amorphous SiO₂ surface with 4.1 OH groups per nm², band of the rock of CH2 bonded to C and N (the lower in wavenumber of 2 such; 2 modes per cell) at the reacting site after the step O-H* + SiMe3(NC4H8) → O-SiMe2(NC4H8)* + CH4, in-plane cell area of 1.5 nm²
functional: r2SCAN+rVV10
remark: such values missed their lab check in r2SCAN+rVV10; one small patch, and a learned potential made the glass; the product may have lower forms
harmonic wavenumber (intensity-weighted mean): 969 cm-1

hexagonal La2O3 (P-3m1), Y on La's site next to interstitial H, charge -1, Cs symmetry, local vibrational mode: the 2nd highest of 4
functional: r²SCAN
harmonic wavenumber: 967 cm-1
harmonic wavenumber (70-site cell, one k-point): 969 cm-1
harmonic wavenumber (D in place of the defect's H): 708 cm-1

amorphous InGaZnO₄ surface with 6.9 OH groups per nm², band of the Al-O stretch of OH bonded to Al (mixed with the skeletal bend at Ga bonded to five O; the lower in wavenumber of 2 such; one mode per cell) at the reacting site after the step O-AlMe(OiPr)* + H2O → O-Al(OH)(OiPr)* + CH4 (earlier: AlMe2(OiPr) monomer binds at O-H and loses Me as CH4), in-plane cell area of 1.2 nm²
functional: GGA-PBEsol
remark: such values missed their lab check in r2SCAN+rVV10; one small patch, and a learned potential made the glass; the product may have lower forms
harmonic wavenumber: 765 cm-1

adsorbate-free Al(111), band of the symmetric Mo-O stretch of O bonded to Al and Mo (one mode per cell) at the reacting site after the step MoO2Cl2 → MoO2Cl* + Cl*, in-plane cell area of 1.1 nm²
functional: r2SCAN+rVV10
remark: such values missed their lab check in r2SCAN+rVV10; the product may have lower forms
harmonic wavenumber: 679 cm-1

2H-moly disulfide, defect pair of a Cl atom occupying a S lattice site and an O atom occupying a S lattice site, 2H polytype, at the measured lattice, charge 0, Cs symmetry, local vibrational mode: the 2nd highest of 3
functional: RPBE
harmonic wavenumber: 486 cm-1

θ-aluminum(III) oxide (C2/m), defect pair of a Ga atom occupying an Al lattice site and the H interstitial, charge +1, C1 symmetry, local vibrational mode: the 3rd highest of 3, a bend or wag of H across its bonds to O and O
functional: PBEsol at r2SCAN's lattice
harmonic wavenumber (100-site cell, one k-point): 1413 cm-1

diamond-cubic germanium, defect pair of Si on a lattice site and the F interstitial, at the measured lattice, charge +1, C1 symmetry, local vibrational mode: the highest of 4, shared by the defect's Si and F
functional: r²SCAN
harmonic wavenumber: 641 cm-1
harmonic wavenumber (64-site cell, one k-point): 646 cm-1
harmonic wavenumber (³⁰Si in place of ²⁸Si at the defect's Si): 634 cm-1

otherwise H-saturated Si(110) surface, band of the rock of GeH3 bonded to Si (mixed with the motion of the slab's own bonds; 2 modes per cell) at the reacting site after the step Ge2H6(g) → GeH3* + GeH3* (at two bonded surface atoms (bare Si and bare Ge)), in-plane cell area of 1.3 nm²
functional: rev-vdW-DF2
remark: the product may have lower forms
harmonic wavenumber (intensity-weighted mean): 468 cm-1

β-gallium sesquioxide (C2/m), defect pair of a Li atom occupying a Ga lattice site and a Si atom occupying a Ga lattice site, charge -1, at a 4-fold site of Ga and a 6-fold site of Ga, C1 symmetry, local vibrational mode: the 3rd highest of 4, mainly a stretch of O-Si
functional: PBEsol at r2SCAN's lattice
remark: its lab check passed, but had no case like this
harmonic wavenumber: 837 cm-1

hexagonal gallium mononitride, defect pair of an As atom occupying a N lattice site and a B atom occupying a Ga lattice site, charge +1, Cs symmetry, local vibrational mode: the highest of 7
functional: PBEsol at r2SCAN's lattice
harmonic wavenumber: 814 cm-1

p(2×2)-O on Ru(0001) at a quarter monolayer in hcp hollows, band of the bend of CH bonded to two C and Ru (mixed with the C-C stretch of CH bonded to two C and Ru; the highest in wavenumber of 5 such; 3 modes per cell) at the reacting site after the step RuCp2 → C10H9Ru* + H* (RuCp2 dissociates at a C-H bond of a ring), in-plane cell area of 1.0 nm²
functional: r2SCAN+rVV10
remark: such values missed their lab check in r2SCAN+rVV10; the product may have lower forms
harmonic wavenumber (intensity-weighted mean): 1429 cm-1
harmonic wavenumber with D in place of H: 1320 cm-1

bare Mo(110), band of the Mo-C stretch of C bonded to three Mo and O (one mode per cell) at the reacting site after the step W(CO)6 → W(CO)5* + CO*, 1.1 nm² cell
functional: rev-vdW-DF2
remark: such values missed their lab check in r2SCAN+rVV10; the product may have lower forms
harmonic wavenumber: 392 cm-1

C (Fd-3m), Al on C's site next to B on C's site, charge +1, nearly C3v symmetry, local vibrational mode: the highest of 2
functional: RPBE at r2SCAN's lattice
harmonic wavenumber: 1363 cm-1

Cu2O (Pn-3m), vacancy of Cu next to interstitial H, charge 0, C3v symmetry, local vibrational mode: the highest of 5, mainly a stretch of O-H
functional: RPBE at r2SCAN's lattice
remark: may depend on the cell's size and k-points
harmonic wavenumber: 1500 cm-1

zinc-blende InP (F-43m), N on P's site next to O on P's site, charge -1, C1 but nearly Cs symmetry, local vibrational mode: the 2nd highest of 5
functional: r²SCAN
harmonic wavenumber: 462 cm-1
harmonic wavenumber (64-site cell, one k-point): 462 cm-1
harmonic wavenumber (¹⁵N in place of ¹⁴N at the defect's N): 447 cm-1

adsorbate-free (1̄11) face of monoclinic-phase HfO₂, band of the Hf-N stretch of N bonded to two C and Hf (mixed with the torsion of CH3 bonded to N; one mode per cell) at the reacting site after the step SiMe2(NMe2)2 → SiMe2(NMe2)* + NMe2*, in-plane cell area of 1.3 nm²
functional: rev-vdW-DF2
remark: such values missed their lab check in r2SCAN+rVV10; the product may have lower forms; less sure, as it couples to atoms that were held
harmonic wavenumber: 309 cm-1

C-type scandium sesquioxide, defect pair of a Mg atom occupying a Sc lattice site and a N atom occupying an O lattice site, charge +3, C1 symmetry, local vibrational mode: the 2nd highest of 2, an asymmetric O-N-O stretch
functional: RPBE at r2SCAN's lattice
remark: its lab check passed, but had no case like this
harmonic wavenumber: 884 cm-1

(0001) face of beta-Si₃N₄ carrying 6.0 NH₂ sites and 6.0 NH sites per nm², band of the twist of NH2 bonded to Hf and Si (mixed with the rock of NH2 bonded to Hf and Si; the lower in wavenumber of 2 such; one mode per cell) at the reacting site after the step N-H* + N-Hf(NH2)3* → (N)2Hf(NH2)2* + NH3 (earlier: HfCl4 binds at N-H and loses Cl as HCl, then NH3 replaces the grafted group's Cl with NH2, releasing HCl (three times)), in-plane cell area of 1.5 nm²
functional: rev-vdW-DF2
remark: such values missed their lab check in r2SCAN+rVV10; the product may have lower forms
harmonic wavenumber: 873 cm-1

monoclinic zirconium(IV) oxide, defect pair of a native O interstitial and a native O interstitial, charge +1, at a 3-fold site of O, C1 symmetry, local vibrational mode: the highest of 2, mainly a stretch of O-O
functional: HSE06 at r2SCAN's lattice
remark: its lab check passed, but had no case like this
harmonic wavenumber: 1076 cm-1

4H-SiC (P63mc), P on Si's site next to interstitial O, 4H polytype, charge -1, Cs symmetry, local vibrational mode: the 2nd highest of 5, mostly of atoms other than the defect's O and P, in a phonon gap
functional: PBEsol at r2SCAN's lattice
remark: its lab check passed, but had no case like this
harmonic wavenumber: 672 cm-1

adsorbate-free Ir(111), band of the rock of CH3 bonded to Ir (2 modes per cell) at the reacting site before the step Me* + H* → CH4 (earlier: CH4 dissociates at a bond to H), in-plane cell area of 1.0 nm²
functional: GGA-PBEsol
remark: such values missed their lab check in r2SCAN+rVV10
harmonic wavenumber (intensity-weighted mean): 726 cm-1

2H-WSe2 (P63/mmc), Cl on Se's site next to N on Se's site, 2H polytype, at the measured lattice, charge 0, C3v symmetry, local vibrational mode: the 2nd highest of 3
functional: HSE
harmonic wavenumber: 586 cm-1

bare Rh(111), band of the rock of CH3 bonded to C (mixed with the twist of CH2 bonded to C and Zn; the 3rd highest in wavenumber of 4 such; 3 modes per cell) at the reacting site after the step ZnEt2 → ZnEt* + Et*, 1.0 nm² cell
functional: rev-vdW-DF2
remark: such values missed their lab check in r2SCAN+rVV10; the product may have lower forms
harmonic wavenumber (intensity-weighted mean): 898 cm-1